With r²SCAN, we obtain for orthorhombic V₁₂Si₃P in Pmmm a principal EFG component V_zz at the P site of -0.31 ×10²¹ V/m² and an EFG asymmetry parameter η at the P site of 0.38. With r²SCAN, we obtain for monoclinic Y₄Pt₂O in P2₁/m a principal EFG component V_zz at the O site of 0.44 ×10²¹ V/m², an EFG asymmetry parameter η at the O site of 0.49, a magnitude of the O quadrupole coupling constant of 0.273 MHz and a highest NQR transition frequency for O of 0.079 MHz.